Computed values

According to r2SCAN meta-GGA, Mn<sub>2</sub>IrPt<sub>9</sub> [P4/mmm] has a mean Bader basin volume (Mn) of 9.6 Å³, a mean Bader basin volume (Ir) of 15.0 Å³ and a mean Bader basin volume (Pt) of 16.2 Å³. According to r2SCAN+rVV10, MgBr<sub>2</sub>·9H<sub>2</sub>O [C2/c] has a mean Bader basin volume (Mg) of 4.5 Å³, a mean Bader basin volume (O) of 18.4 Å³, a mean Bader basin volume (H) of 2.1 Å³ and a mean Bader basin volume (Br) of 41.6 Å³. At the r2SCAN meta-GGA level, Mg2Zr2Pd3 [R3m] shows a mean Bader basin volume (Mg) of 6.5 Å³, a mean Bader basin volume (Zr) of 16.1 Å³ and a mean Bader basin volume (Pd) of 29.2 Å³. According to r2SCAN meta-GGA, Mg<sub>3</sub>Pd<sub>2</sub>In<sub>9</sub> [Immm] has a mean Bader basin volume (Mg) of 9.1 Å³, a mean Bader basin volume (Pd) of 23.3 Å³ and a mean Bader basin volume (In) of 27.2 Å³.